Formula	Case	Functional	Remark	Result
freestanding (101)-oriented HfO₂ thin film 8 cation layers thick, cut from the ferroelectric orthorhombic Pca2_1 phase	polar axis c, at -1.5% biaxial strain, with 1 × (OH⁻ added on the positive face and H⁺ added on the negative face) per 35 Å² cell	HSE06 on r2SCAN+rVV10 geometries	not checked against measurements; sensitive to the arrangement of H; the k-mesh can miss a band edge	surface ionization energy at the positive end of the polarization 6.92 eV; ionization potential (IP) of the negative polar face 6.72 eV; χ (P⁺ surface) 1.61 eV; electron affinity E_vac − EC on the side with negative bound polarization charge 1.41 eV; computed bandgap (counting any surface states) 5.31 eV
free-standing fluorite (Fm-3m) CeO₂(110) slab with 8 cation layers	at -2% biaxial strain, bare	one-shot HSE06 on r2SCAN+rVV10 orbitals and geometries	this method missed its lab check; the k-mesh can miss a band edge	ionisation energy I from bulk Ev (mean of top and bottom faces) 5.92 eV
freestanding (010)-oriented ZrO₂ thin film 6 cation layers thick, cut from the ferroelectric orthorhombic Pca2_1 phase	polar axis c, with 1 × (O replaced by NH) on each face per 27 Å² cell	r2SCAN+rVV10	the same calculation in HSE06 missed its lab check; sensitive to the arrangement of H; the k-mesh can miss a band edge	ionisation energy I from bulk Ev (mean of top and bottom faces) 6.81 eV
nonpolar o-phase (Pbcn) Hf₀.₅Zr₀.₅O₂ (101) film with 3 layers of metal ions and vacuum on both sides	indexed on a 4.9 × 5.7 × 5.2 Å cell, Hf and Zr in alternate planes, bare	one-shot HSE06 on r2SCAN+rVV10 orbitals and geometries	not checked against measurements; the film left that phase as it relaxed, and what it became depends on the search; the k-mesh can miss a band edge	ionization energy of the surface with the higher vacuum level 7.76 eV; ionisation potential referenced to the lower of the two faces' vacuum levels 7.73 eV; E_vac − E_CBM at the surface with the higher vacuum level 2.23 eV; electron affinity of the surface with the lower vacuum level 2.20 eV; computed bandgap (counting any surface states) 5.53 eV